DFT results

PET-OMat-S (machine-learned potential) gives BaSrSc4In2Ga2 (Amm2) a lowest optical phonon at the zone centre (negative if imaginary) of 60.15 cm⁻¹.
PBEsol gives TaVPt2 (Fmmm) a density of states within about 0.4 eV of the Fermi level of 0.744 states/eV per atom and a highest zone-centre vibration of the computed cell of 263.4 cm⁻¹.
PBEsol predicts that NiAl7 (Fm-3m) has a volume of 14.9 Å³ per atom.
PBEsol gives La2CuAgPt4Zn4 (P2/m) a bulk modulus of 138 GPa.